{"formula": "In2P2S2Te3Se3", "sg": "P1", "xc": "DFT-PBEsol", "hole mass (harmonic mean over directions) [m_e]": 0.703, "shear modulus (Hill average) [GPa]": 9.13, "Young's modulus (Hill average) [GPa]": 23.64, "highest zone-centre vibration of the computed cell [cm⁻¹]": 514.7, "energy of mixing from InPSSe3 and InPSTe3 in the P1 structure [meV/atom]": 9.685, "Poisson's ratio (Hill average)": 0.295}
{"formula": "Cs3PS3", "sg": "R3m, rhombohedral", "xc": "r²SCAN+D3(BJ)", "hole mass (harmonic mean over directions) [m_e]": 2.388}
{"formula": "Pb2SO", "sg": "Pmc2_1, orthorhombic", "xc": "TASK", "hole mass (harmonic mean over directions) [m_e]": 0.537}
{"formula": "Ca6SeTe5", "sg": "C2/m, monoclinic", "xc": "DFT (r2SCAN)", "hole mass (harmonic mean over directions) [m_e]": 0.366}